Within r2SCAN, Ni4AlSi (P-6m2) is found to have a mean atomic volume of 11 Å^3/atom. Cs2LiLuF6 (Fm-3m, #225) was studied in r2SCAN+rVV10, where its theoretical density equals 5.70 g/cc and its atomization energy per atom equals 4.91 eV per atom. Within r2SCAN, Fe2GaGe2 (C2/m, #12) is found to have a theoretical density of 7.29 g/cc, an E_hull (compound itself excluded from the hull) of 177 meV per atom, an atomization energy per atom of 3.88 eV per atom and a total DOS at the Fermi energy of 0.51 per eV per atom. Ca3PbHgO6 (R-3c, #167) was studied in r2SCAN, where its theoretical density equals 6.63 g/cc, its E_hull (compound itself excluded from the hull) equals 196 meV per atom and its atomization energy per atom equals 4.42 eV per atom. BaBiCuTe3 (Cmcm, #63) was studied in r2SCAN+rVV10, where its ΔEf equals -0.8 eV per atom. Zr6NiSb2 (P-62m, #189) was studied in r2SCAN, where its mean atomic volume equals 21 Å^3/atom. Within r2SCAN+U, iron dioxide (Pbca, #61) is found to have an elastic shear modulus of 75 GPa and a Young's modulus of 199 GPa. K4Re2OCl10 (I4/mmm) was studied in r2SCAN, where its net magnetic moment μ equals 0.0 Bohr magnetons per atom. Within constrained RPA (on PBEsol's bands without spin), Cu2OCl2 (Fddd, #70) is found to have a cRPA Hubbard U for the frontier d bands of 2.4 eV, a U_cRPA/W for the frontier d states of 1.65 and a ratio of the intersite electron-transfer energy cost to the hopping-induced orbital broadening of 1.85. Na2CuFeO4 (P2/m, #10) was studied in r2SCAN+U, where its net magnetic moment μ equals 0.0 Bohr magnetons per atom. RbNaPtTe2 (Pmmn, #59) was studied in r2SCAN+rVV10, where its theoretical density equals 6.08 g/cc and its atomization energy per atom equals 3.46 eV per atom. YMn2CP (Cmcm, #63) was studied in r2SCAN, where its mean atomic volume equals 14 Å^3/atom. Within r2SCAN+U, FeWF6 (P-1, #2) is found to have a theoretical density of 5.29 g/cc. Within an optimally tuned hybrid (PBE-based), rhombohedral lanthanum gallate is found to have an optimally tuned short-range exact-exchange fraction of 24.3 % and a WF spread Ω for the orbital used to tune the hybrid of 1.51 Å². RbBaGaThTe5 (Cmc21, #36) was studied in HSE06 under pressure (with r2SCAN+rVV10's cells and pressures), where its volume deformation potential aV of the smallest direct HSE06 gap equals 0.65 eV. Within HSE06, Hf2ON2 (Pnma) is found to have a calculated direct band gap of 0.88 eV. Rb2UHfSe6 (Fm-3m, #225) was studied in HSE06, where its calculated bandgap energy equals 0.0 eV. SrBe2N2 (I4/mcm, #140) was studied in PBE0, where its Eg (PBE0) equals 3.78 eV. Within PBE, U3IrPt2Sn3 (P-62m, #189) is found to have a theoretical density of 13.89 g/cc, an E_hull (compound itself excluded from the hull) of 26 meV per atom, an atomization energy per atom of 5.67 eV per atom and a total DOS at the Fermi energy of 2.06 per eV per atom. Within HSE06, Rb2TeS2 (Imm2, #44) is found to have a calculated direct band gap of 1.82 eV. Within PBEsol, NdThOs3Si3 (P4/nmm, #129) is found to have a mean atomic volume of 18 Å^3/atom. KTl2PdCl5 (P4/mmm) was studied in HSE06, where its net magnetic moment μ equals 0.0 Bohr magnetons per atom. Within r2SCAN, Ta3Ga2 (P4/mbm, #127) is found to have an elastic shear modulus of 119.9 GPa and a Young's modulus of 300 GPa. Within r2SCAN+U+V, CoMnS2 (Pmc21, #26) (element: Co) is found to have an average Hubbard interaction ⟨U⟩ by the linear-response (LR) method at the r2SCAN level of 5.79 eV and a metal–ligand ⟨V⟩ (LR, r2SCAN) of 0.34 eV.